Ti2HfSiO8 (Cmm2, #35), neutral Ti_Hf, supercell size: 48 atoms / PBEsol / calculated max. energy gap near E_F 1.639 eV / calculated E_LUMO − E_HOMO 1.639 eV
Al2Ga5InN8 (P-4m2, #115), C_N (next to 1 Al and 3 Ga), site fraction 1/16 / r2SCAN+D4 / calculated max. energy gap near E_F 2.076 eV / calculated E_LUMO − E_HOMO 0.000 eV
ZnCs2Po2 (C2/c, #15), Ga_Zn, site fraction 1/6 / HISS / calculated max. energy gap near E_F 1.312 eV / calculated E_LUMO − E_HOMO 0.580 eV / net spin magnetic moment per cell 1 μB / max. atomic spin moment m_s 0.177 μB
Cu3YSe3 (R-3, #148), Ni_Cu, site fraction 1/12 / DD-r2SCANH (remark: doubtful) / calculated max. energy gap near E_F 1.614 eV [experimental value: undoped Cu3YSe3 (trigonal, P-3): band gap 0.88 eV (thermal gap from conductivity)]
rhombohedral BaTiO3 (R3m), Si substituting for Ti, 25% Si / MS2 / calculated max. energy gap near E_F 3.366 eV / calculated E_LUMO − E_HOMO 3.366 eV [experimental value: BaTiO3 (P4mm): band gap 3.3 eV (n-type)]
GaLa2N3 (C2/c, #15) / LC-ωPBE / calculated max. energy gap near E_F 7.543 eV / calculated E_LUMO − E_HOMO 7.543 eV
Cs3Cd3SCl5Br3 (Cm), middle pair / r2SCAN (remark: doubtful) / calculated max. energy gap near E_F 0.864 eV / calculated E_LUMO − E_HOMO 0.864 eV
PdCs2I2Br4 (I4/mmm, #139) / HISS / calculated max. energy gap near E_F 1.839 eV / calculated E_LUMO − E_HOMO 1.839 eV